Relaxed structures from a DFT study of O on Sb's site at the Ga core of the 90° Shockley partial in GaSb (F-43m)

They can include metastable forms and reference structures, such as a clean host or a free molecule. Learned potentials proposed many of the starting structures, and made any amorphous part.

The defect in the dipole's cell (Ga288OSb287, charge -1), relaxed in r2SCAN:
576
Lattice="21.2393 -21.3152 0.0118 23.7565 21.3152 -0.032 0 0 17.3492" pbc="T T T"
Sb 22.131 -18.212 0.028
Ga 24.606 -17.309 0.032
Sb 16.947 -14.663 0.011
Sb 24.488 -14.652 0.027
Ga 19.458 -13.764 0.019
Ga 26.95 -13.711 0.021
Sb 11.873 -11.115 0.018
Sb 19.433 -11.099 0.014
Sb 26.925 -11.072 0.014
Ga 21.943 -10.211 0.014
Sb 21.983 -7.552 0.01
Sb 29.437 -7.563 0
Ga 16.98 -6.651 -0.001
Ga 24.491 -6.655 0.008
Ga 31.926 -6.697 0.01
Ga 9.324 -6.587 0.017
Sb 31.994 -4.057 0.02
Sb 39.229 -4.121 -0.003
Sb 24.611 -3.998 0.006
Sb 9.251 -3.909 0.027
Ga 4.154 -3.103 0.023
Ga 19.66 -3.115 -0.004
Ga 27.119 -3.093 0.001
Sb 20.004 -0.467 -0.007
Sb 27.4 -0.441 0
Sb 38.302 3.005 -0.012
Sb 22.836 3.101 -0.005
Sb 30.384 3.1 0.006
Ga 32.989 3.924 0.044
Ga 25.364 4.01 0.002
Ga 40.795 3.987 -0.019
Sb 10.738 6.547 0.026
Sb 33.06 6.614 0.023
Sb 18.067 6.705 -0.008
Sb 25.495 6.669 -0.003
Ga 35.604 7.492 -0.01
Ga 20.556 7.575 -0.006
Ga 28.019 7.56 0.005
Sb 20.577 10.213 -0.007
Sb 28.066 10.226 -0.002
Ga 15.621 11.043 0.014
Ga 23.066 11.11 -0.01
Ga 30.586 11.117 0.009
Sb 15.594 13.671 0.048
Sb 23.03 13.761 -0.014
Sb 30.571 13.792 -0.004
Ga 18.063 14.565 -0.011
Ga 25.52 14.656 -0.012
Sb 25.419 17.311 -0.017
Ga 20.416 18.17 -0.018
Ga 34.484 -3.234 0.088
Sb 3.792 -0.448 0.121
Ga 1.253 0.445 0.055
Ga 8.603 0.42 0.115
Sb 8.482 3.099 0.122
Ga 11.056 3.847 0.093
Sb 34.908 -0.638 0.257
Ga 15.026 0.72 0.282
Ga 12.713 1.077 1.156
O 12.334 3.056 1.339
Ga 13.993 3.95 1.878
Sb 13.24 -3.833 2.011
Sb 37.558 -0.589 1.985
Sb 30.643 -11.102 2.144
Ga 13.172 -6.535 2.1
Ga 38.031 -3.177 2.149
Ga 15.867 -3.043 2.132
Sb 31.061 -0.481 2.116
Ga 42.521 0.458 2.137
Ga 7.05 4.079 2.124
Sb 14.232 6.614 2.133
Ga 9.417 7.581 2.075
Sb 21.662 17.27 2.149
Ga 24.127 18.184 2.15
Sb 18.369 -18.205 2.173
Ga 20.861 -17.302 2.187
Sb 20.741 -14.648 2.184
Sb 28.188 -14.607 2.177
Ga 15.638 -13.81 2.182
Ga 23.232 -13.756 2.186
Sb 15.643 -11.114 2.172
Sb 23.197 -11.101 2.18
Ga 33.137 -10.265 2.152
Ga 10.622 -10.164 2.19
Ga 18.167 -10.215 2.185
Ga 25.686 -10.199 2.182
Sb 33.13 -7.642 2.161
Sb 10.639 -7.458 2.18
Sb 18.211 -7.54 2.186
Sb 25.719 -7.549 2.176
Ga 35.602 -6.765 2.237
Ga 20.74 -6.663 2.181
Ga 28.216 -6.669 2.166
Sb 5.458 -3.966 2.199
Sb 20.866 -4.001 2.184
Sb 28.313 -4.016 2.163
Ga 23.393 -3.099 2.175
Ga 30.807 -3.135 2.174
Ga 7.963 -3.027 2.241
Sb 16.381 -0.422 2.235
Sb 23.672 -0.445 2.185
Ga 18.884 0.434 2.188
Ga 26.198 0.471 2.165
Sb 34.262 2.966 2.22
Sb 4.62 3.1 2.186
Sb 19.127 3.091 2.157
Sb 26.598 3.113 2.174
Ga 36.908 3.82 2.153
Ga 21.629 3.995 2.171
Ga 29.165 3.994 2.189
Sb 36.871 6.542 2.152
Sb 21.757 6.65 2.16
Sb 29.275 6.664 2.177
Ga 16.762 7.462 2.16
Ga 31.825 7.519 2.204
Ga 24.258 7.559 2.166
Sb 16.814 10.117 2.173
Sb 24.304 10.218 2.162
Sb 31.862 10.215 2.179
Ga 19.301 11.039 2.164
Ga 26.809 11.119 2.165
Sb 19.285 13.691 2.164
Sb 26.791 13.781 2.16
Ga 21.757 14.615 2.155
Ga 29.299 14.686 2.167
Sb 23.786 20.844 2.165
Sb 35.588 -4.136 2.292
Ga 5.091 0.454 2.272
Sb 7.674 -0.367 2.447
Ga 33.597 0.339 2.354
Sb 12.582 -0.173 3.743
Sb 15.24 3.094 4.146
Ga 12.05 -2.833 4.165
Ga 38.752 0.432 4.168
Sb 16.966 -14.656 4.346
Sb 19.446 -11.102 4.347
Sb 26.908 -11.112 4.349
Ga 29.393 -10.252 4.323
Ga 14.39 -10.161 4.331
Ga 21.954 -10.215 4.35
Sb 21.994 -7.557 4.344
Sb 29.394 -7.619 4.332
Sb 14.412 -7.46 4.301
Ga 31.891 -6.828 4.326
Ga 24.497 -6.655 4.343
Sb 31.897 -4.215 4.318
Sb 39.227 -4.063 4.332
Sb 24.62 -4.001 4.337
Ga 27.128 -3.104 4.331
Sb 27.394 -0.45 4.326
Sb 41.309 -0.466 4.277
Ga 29.899 0.433 4.276
Ga 1.244 0.456 4.342
Sb 22.844 3.099 4.336
Sb 38.32 3.073 4.312
Ga 17.786 3.968 4.251
Ga 25.371 4.012 4.34
Ga 40.831 3.996 4.309
Sb 18.003 6.611 4.319
Sb 25.505 6.675 4.334
Sb 10.63 6.891 4.31
Ga 20.503 7.516 4.319
Ga 35.625 7.496 4.328
Ga 13.157 7.605 4.328
Ga 28.028 7.577 4.337
Sb 13.128 10.227 4.327
Sb 20.551 10.166 4.324
Sb 28.086 10.249 4.332
Ga 15.627 11.046 4.341
Ga 23.039 11.085 4.326
Ga 30.611 11.159 4.336
Sb 23.014 13.741 4.324
Sb 30.625 13.849 4.329
Ga 18.063 14.608 4.328
Ga 25.502 14.642 4.324
Sb 25.395 17.297 4.322
Ga 20.426 18.196 4.311
Sb 22.128 -18.204 4.357
Ga 24.605 -17.301 4.362
Sb 24.475 -14.653 4.359
Ga 19.474 -13.764 4.352
Ga 26.947 -13.754 4.36
Sb 11.88 -11.112 4.352
Ga 16.96 -6.608 4.351
Ga 9.397 -6.489 4.358
Sb 17.049 -3.934 4.357
Sb 9.418 -3.769 4.361
Ga 4.12 -3.113 4.356
Ga 19.625 -3.093 4.35
Sb 3.756 -0.454 4.368
Sb 19.955 -0.443 4.424
Ga 15.083 0.436 4.368
Ga 22.5 0.45 4.385
Sb 30.428 3.061 4.354
Sb 8.144 3.202 4.359
Ga 33.068 3.864 4.413
Sb 33.089 6.575 4.382
Sb 15.61 13.67 4.364
Ga 34.321 -3.283 4.47
Ga 8.774 0.64 4.732
Ga 10.394 4.381 4.763
Sb 33.841 -0.684 4.906
Ga 11.051 0.662 5.716
Sb 31.233 -0.646 6.28
Sb 13.196 -3.796 6.43
Sb 37.737 -0.489 6.402
Sb 19.03 3.088 6.441
Ga 14.293 4.04 6.416
Sb 18.36 -18.205 6.524
Ga 20.856 -17.309 6.531
Sb 20.737 -14.651 6.529
Ga 15.699 -13.751 6.515
Ga 23.23 -13.764 6.534
Sb 15.674 -11.075 6.496
Sb 23.194 -11.107 6.524
Sb 30.624 -11.05 6.521
Ga 10.626 -10.168 6.52
Ga 18.196 -10.199 6.514
Ga 25.682 -10.208 6.519
Ga 33.128 -10.238 6.515
Sb 25.711 -7.56 6.515
Sb 33.122 -7.612 6.521
Sb 10.637 -7.465 6.521
Sb 18.235 -7.535 6.503
Ga 35.616 -6.794 6.545
Ga 20.762 -6.66 6.512
Ga 28.208 -6.696 6.506
Ga 13.159 -6.51 6.468
Sb 28.285 -4.051 6.506
Sb 5.431 -3.997 6.514
Sb 20.891 -4.002 6.503
Ga 30.781 -3.243 6.476
Ga 37.982 -3.156 6.482
Ga 7.925 -3.051 6.513
Ga 23.421 -3.103 6.512
Ga 15.802 -3.002 6.542
Sb 23.759 -0.455 6.522
Ga 26.279 0.466 6.521
Ga 42.527 0.457 6.457
Sb 4.57 3.114 6.541
Sb 11.82 3.122 6.485
Sb 26.615 3.115 6.504
Ga 21.565 3.979 6.467
Ga 29.172 4 6.495
Ga 37.044 3.97 6.518
Sb 21.733 6.636 6.489
Sb 36.947 6.645 6.499
Sb 14.323 6.677 6.492
Sb 29.279 6.669 6.503
Ga 16.819 7.526 6.492
Ga 24.24 7.545 6.492
Ga 31.822 7.54 6.518
Ga 9.382 7.644 6.54
Sb 16.847 10.161 6.504
Sb 24.292 10.204 6.493
Sb 31.86 10.227 6.504
Ga 19.329 11.062 6.491
Ga 26.798 11.104 6.495
Sb 19.306 13.706 6.482
Sb 26.775 13.764 6.492
Ga 21.771 14.641 6.491
Ga 29.279 14.661 6.489
Sb 21.673 17.297 6.484
Ga 24.14 18.207 6.492
Sb 23.83 20.871 6.496
Sb 28.167 -14.602 6.554
Sb 35.584 -4.169 6.587
Sb 7.319 -0.438 6.649
Ga 18.634 0.447 6.57
Ga 4.843 0.452 6.58
Sb 34.521 3.041 6.59
Ga 7.008 4.078 6.595
Sb 16.03 -0.343 6.709
Ga 35.275 0.456 6.806
Sb 11.067 -0.41 8.215
Ga 11.717 -3.006 8.543
Sb 14.439 -7.494 8.62
Sb 39.227 -4.096 8.629
Sb 27.591 -0.457 8.623
Sb 41.393 -0.466 8.649
Ga 30.201 0.446 8.607
Ga 38.887 0.402 8.597
Sb 22.817 3.101 8.638
Sb 30.477 3.099 8.638
Sb 15.499 3.232 8.624
Ga 17.978 4.054 8.645
Ga 18.069 14.582 8.643
Sb 22.111 -18.205 8.714
Ga 24.582 -17.3 8.728
Sb 16.968 -14.645 8.696
Sb 24.477 -14.645 8.711
Ga 19.478 -13.756 8.703
Ga 26.938 -13.705 8.716
Sb 11.883 -11.098 8.693
Sb 19.447 -11.09 8.693
Sb 26.92 -11.065 8.696
Ga 14.401 -10.181 8.661
Ga 21.958 -10.207 8.697
Ga 29.403 -10.173 8.695
Sb 21.998 -7.546 8.69
Sb 29.437 -7.536 8.688
Ga 24.508 -6.652 8.692
Ga 31.936 -6.686 8.692
Ga 9.306 -6.619 8.692
Ga 16.984 -6.643 8.671
Sb 9.218 -3.952 8.697
Sb 17.106 -3.982 8.654
Sb 24.637 -3.992 8.686
Sb 31.989 -4.039 8.688
Ga 4.155 -3.099 8.702
Ga 19.66 -3.106 8.669
Ga 27.158 -3.098 8.686
Sb 20.003 -0.458 8.656
Ga 1.246 0.454 8.739
Ga 22.527 0.45 8.662
Sb 38.344 3.044 8.686
Sb 8.253 3.108 8.713
Ga 33.086 3.912 8.705
Ga 25.35 4.006 8.652
Ga 40.84 4.004 8.683
Ga 10.655 4.112 8.663
Sb 33.096 6.609 8.674
Sb 10.644 6.736 8.66
Sb 18.061 6.684 8.663
Sb 25.487 6.665 8.662
Ga 35.632 7.515 8.669
Ga 13.127 7.589 8.662
Ga 20.546 7.563 8.66
Ga 28.011 7.552 8.665
Sb 13.124 10.212 8.664
Sb 20.577 10.206 8.661
Sb 28.058 10.217 8.665
Ga 15.625 11.036 8.674
Ga 23.062 11.11 8.662
Ga 30.576 11.108 8.669
Sb 15.607 13.66 8.693
Sb 23.03 13.763 8.66
Sb 30.555 13.777 8.664
Ga 25.519 14.66 8.663
Sb 25.419 17.316 8.661
Ga 20.42 18.185 8.652
Ga 34.499 -3.265 8.81
Sb 3.782 -0.444 8.805
Ga 8.598 0.428 8.777
Ga 14.934 0.673 8.997
Sb 35.007 -0.676 9.209
Ga 12.659 0.659 10.022
Sb 37.599 -0.663 10.646
Sb 13.232 -3.868 10.666
Sb 15.645 -11.1 10.846
Sb 30.63 -11.078 10.849
Ga 33.123 -10.247 10.846
Ga 13.175 -6.556 10.765
Ga 38.017 -3.274 10.813
Ga 15.86 -3.052 10.804
Ga 23.413 -3.091 10.849
Sb 23.75 -0.442 10.83
Ga 26.319 0.456 10.799
Ga 42.519 0.458 10.843
Sb 11.885 3.142 10.755
Sb 19.148 3.097 10.81
Sb 26.612 3.11 10.812
Ga 21.641 4 10.823
Ga 29.18 3.978 10.819
Ga 14.285 4.159 10.762
Sb 36.882 6.554 10.835
Sb 21.76 6.655 10.829
Sb 29.28 6.654 10.823
Sb 14.355 6.765 10.838
Ga 31.823 7.531 10.842
Ga 9.409 7.614 10.824
Ga 16.853 7.564 10.834
Ga 24.259 7.562 10.833
Sb 16.863 10.189 10.845
Sb 24.306 10.22 10.833
Sb 31.858 10.22 10.834
Ga 19.34 11.083 10.829
Ga 26.81 11.119 10.834
Sb 19.305 13.723 10.822
Sb 26.791 13.782 10.834
Ga 21.774 14.638 10.828
Ga 29.298 14.685 10.841
Sb 21.669 17.287 10.821
Ga 24.133 18.198 10.828
Sb 18.382 -18.203 10.884
Ga 20.878 -17.299 10.898
Sb 20.746 -14.645 10.876
Sb 28.188 -14.608 10.861
Ga 15.645 -13.797 10.862
Ga 23.24 -13.755 10.883
Sb 23.207 -11.098 10.867
Ga 10.622 -10.168 10.866
Ga 18.172 -10.209 10.861
Ga 25.699 -10.195 10.876
Sb 33.117 -7.622 10.858
Sb 10.636 -7.467 10.854
Sb 18.215 -7.534 10.859
Sb 25.737 -7.543 10.863
Ga 35.618 -6.851 10.895
Ga 20.746 -6.655 10.855
Ga 28.236 -6.658 10.871
Sb 5.462 -3.964 10.877
Sb 20.878 -3.991 10.853
Sb 28.35 -4.001 10.862
Ga 30.853 -3.12 10.876
Ga 7.969 -3.024 10.914
Sb 31.202 -0.473 10.877
Sb 16.41 -0.436 10.888
Ga 18.901 0.442 10.859
Sb 34.27 3.032 10.932
Sb 4.595 3.103 10.882
Ga 36.921 3.833 10.851
Ga 7.02 4.072 10.852
Sb 23.788 20.857 10.856
Sb 35.602 -4.248 10.969
Ga 5.095 0.461 10.951
Sb 7.681 -0.36 11.113
Ga 33.694 0.425 11.209
Sb 12.677 -0.399 12.539
Ga 12.082 -2.989 12.891
Sb 15.466 3.096 12.878
Ga 10.674 4.122 12.945
Sb 16.942 -14.679 13.029
Ga 19.455 -13.776 13.038
Sb 11.878 -11.114 13.031
Sb 19.437 -11.11 13.025
Sb 26.935 -11.101 13.041
Ga 14.385 -10.161 13.01
Ga 21.947 -10.215 13.029
Sb 21.995 -7.555 13.019
Sb 29.441 -7.586 13.038
Sb 14.409 -7.461 12.981
Ga 31.924 -6.708 13.028
Ga 16.958 -6.614 13.025
Ga 24.502 -6.647 13.023
Ga 9.391 -6.502 13.033
Sb 31.992 -4.07 13.044
Sb 39.243 -4.098 13.001
Sb 24.638 -3.991 13.015
Sb 17.052 -3.941 13.026
Sb 9.419 -3.79 13.04
Ga 4.126 -3.11 13.037
Ga 19.626 -3.091 13.016
Ga 27.151 -3.085 13.023
Sb 41.266 -0.477 12.962
Sb 27.458 -0.436 13.011
Ga 38.66 0.333 12.985
Ga 15.16 0.427 13.035
Ga 1.258 0.459 13.03
Ga 22.535 0.451 13.024
Ga 29.982 0.471 13.02
Sb 38.27 3.001 13.013
Sb 22.859 3.103 12.992
Sb 30.398 3.11 13.02
Sb 8.22 3.231 13.045
Ga 17.943 3.987 12.975
Ga 25.386 4.007 12.993
Ga 40.784 3.965 13.006
Sb 18.043 6.638 12.998
Sb 33.061 6.644 13.036
Sb 10.669 6.741 12.962
Sb 25.508 6.671 12.997
Ga 20.531 7.536 12.998
Ga 35.616 7.493 13.01
Ga 13.138 7.617 13.005
Ga 28.033 7.566 12.996
Sb 13.127 10.234 13.009
Sb 20.566 10.186 12.998
Sb 28.085 10.24 12.998
Ga 15.634 11.035 13.022
Ga 23.052 11.095 13.002
Ga 30.609 11.149 13.004
Sb 15.618 13.649 13.049
Sb 23.019 13.749 12.999
Sb 30.622 13.838 13.001
Ga 18.071 14.585 12.997
Ga 25.508 14.646 13
Sb 25.399 17.301 12.998
Ga 20.427 18.195 12.986
Sb 22.166 -18.198 13.065
Ga 24.655 -17.299 13.093
Sb 24.498 -14.649 13.052
Ga 26.976 -13.752 13.054
Ga 29.428 -10.239 13.05
Ga 34.463 -3.208 13.127
Sb 3.771 -0.45 13.053
Sb 19.987 -0.443 13.078
Ga 32.992 3.969 13.078
Sb 34.986 -0.634 13.269
Ga 8.801 0.663 13.375
Ga 11.083 0.633 14.355
Sb 11.889 3.102 15.038
Ga 14.348 4.018 15.045
Ga 42.511 0.436 15.13
Sb 14.338 6.664 15.146
Sb 18.353 -18.221 15.199
Ga 20.849 -17.315 15.211
Sb 20.736 -14.655 15.206
Sb 28.212 -14.625 15.24
Ga 15.63 -13.813 15.19
Ga 23.232 -13.76 15.21
Sb 30.662 -11.167 15.211
Sb 15.641 -11.118 15.173
Sb 23.198 -11.101 15.199
Ga 10.621 -10.17 15.199
Ga 18.166 -10.226 15.188
Ga 25.689 -10.194 15.194
Ga 33.118 -10.237 15.184
Sb 18.219 -7.554 15.177
Sb 33.118 -7.616 15.196
Sb 10.637 -7.468 15.199
Sb 25.727 -7.541 15.191
Ga 35.614 -6.82 15.229
Ga 20.745 -6.67 15.183
Ga 28.226 -6.65 15.188
Ga 13.166 -6.54 15.172
Sb 5.444 -3.996 15.192
Sb 20.88 -4.01 15.171
Sb 28.337 -3.998 15.194
Sb 13.215 -3.841 15.162
Ga 38.039 -3.215 15.175
Ga 23.409 -3.104 15.178
Ga 30.837 -3.11 15.202
Ga 7.939 -3.04 15.193
Ga 15.814 -3.015 15.216
Sb 37.565 -0.627 15.182
Sb 23.737 -0.454 15.182
Sb 31.163 -0.468 15.197
Ga 18.686 0.446 15.24
Ga 26.244 0.476 15.169
Sb 34.239 2.983 15.235
Sb 19.126 3.087 15.156
Sb 26.595 3.122 15.178
Ga 36.881 3.806 15.19
Ga 21.636 3.986 15.16
Ga 29.145 4.016 15.185
Sb 36.869 6.533 15.175
Sb 21.752 6.646 15.17
Sb 29.267 6.681 15.179
Ga 9.474 7.483 15.205
Ga 16.824 7.53 15.163
Ga 24.258 7.547 15.169
Ga 31.807 7.555 15.203
Sb 16.851 10.166 15.191
Sb 24.302 10.207 15.169
Sb 31.853 10.237 15.184
Ga 19.333 11.064 15.167
Ga 26.808 11.101 15.169
Sb 19.303 13.705 15.166
Sb 26.782 13.763 15.166
Ga 21.769 14.638 15.167
Ga 29.287 14.66 15.166
Sb 21.669 17.291 15.16
Ga 24.135 18.204 15.167
Sb 23.823 20.866 15.17
Sb 35.619 -4.212 15.264
Sb 7.357 -0.425 15.308
Ga 4.877 0.454 15.259
Sb 4.695 3.12 15.254
Ga 7.177 4.063 15.308
Sb 16.087 -0.356 15.374
Ga 33.725 0.327 15.363
Sb 11.099 -0.312 16.905
Sb 15.573 3.262 17.244
Ga 14.392 -10.2 17.344
Ga 29.418 -10.205 17.337
Sb 14.439 -7.512 17.317
Sb 17.108 -3.988 17.334
Ga 11.756 -2.928 17.255
Sb 41.367 -0.488 17.313
Ga 38.854 0.37 17.273
Ga 22.519 0.453 17.336
Ga 29.913 0.468 17.303
Ga 18.043 4.09 17.33
Ga 13.134 7.591 17.306
Sb 13.13 10.205 17.321
